Calculated properties

r2SCAN+rVV10 run on m-phase Hf0.5Zr0.5O2 (P21/c) containing lanthanum at 6.25% and tantalum at 6.25% of all cations, clamped to the polar phase's (001) plane at -2% biaxial strain, in its own lowest orientation, one quasi-random Hf14Zr14La2Ta2O64 cell finished: effective coordination number (ECN) of Ta = 6.3, mean bond length of tantalum atoms = 2.022 Å, effective coordination number (ECN) of O = 3.3, mean bond length of oxygen atoms = 2.116 Å